Computed values

Compound, Space group, Case, Method, Remark, Formation enthalpy [eV/atom]
CdSnTe2, R-3m, -, PBEsol, -, -0.27
ordered Mg0.5Zn0.5Cl2, Pc, -, LDA, -, -1.67
ordered Ga0.5Al0.5As, P3m1, -, MACE-MPA-0+D3(BJ) (machine-learned potential), -, -0.37
GeSb2Se4, R3m, -, LAK, doubtful: it includes the strain energy of another functional's geometry, -0.11
Br2CoCrS2, -, 2D sheet, r²SCAN, doubtful: it includes the strain energy of another functional's geometry, -0.81
Ge2Sc2Te5, P-3m1, -, r²SCAN, doubtful: it includes the strain energy of another functional's geometry, -0.75
Cl5Cs2ISn, I4mm, -, PBE, -, -1.46
ordered Bi2Te2.5S0.5, -, 2D sheet, PBE+rVV10L, doubtful: it includes the strain energy of another functional's geometry, -0.19
ordered GeS0.2Se0.4Te0.4, R3m, -, SevenNet-0 (machine-learned potential), -, -0.17
Cd2Mg2SSe5Zn2, P3m1, -, r2SCAN+rVV10, -, -0.99
ordered In0.5Ga0.5Se0.5Te0.5, R3m, "2D sheet, 1 ML", r2SCAN+D3(BJ), doubtful: it includes the strain energy of another functional's geometry, -0.42
ordered In0.5Ga0.5N, Cm, -, LDA, doubtful: it includes the strain energy of another functional's geometry, -0.39
B4C2Ni4ThY, Cmmm, -, PBEsol, -, -0.54
alpha-TiNI, Pmmn, "sheet, 1 layer", LDA, doubtful: it includes the strain energy of another functional's geometry, -1.55
CdO6TaV, Cm, -, optB88-vdW, -, -2.70
Mo4Re, C2/m, -, MACE-MPA-0 (machine-learned potential), -, 0.03